First-principles data

| crystal | space group | theory | remark | result |
|---|---|---|---|---|
| Ti6AlSn | P4/mmm | LDA | - | density of states within about 0.2 eV of the Fermi level 1.144 states/eV per atom |
| HgSn3Te3Se | Amm2, no. 38 | HSE06 | - | energy of formation -0.3 eV/atom |
| Ge3Sn5 | R3m, no. 160 | GFN1-xTB (tight binding) | - | volume 30 Å³/atom |
| YTlSnI6 | P312 | r2SCAN | - | energy of formation -1.2 eV/atom |
| As2SnSe5 | P1, no. 1 | rVV10 | - | bulk modulus 15 GPa |
| MgSnSb2 | I-42d | PBEsol | without LO-TO splitting | top optical phonon 252 cm-1 |
| LaPdIn2Si | Imm2 | r2SCAN | - | energy of formation -0.6 eV/atom |
| CaMg2N2O8 | P-3, no. 147 | DD-RSH-CAM | - | calculated smallest direct gap 9.722 eV |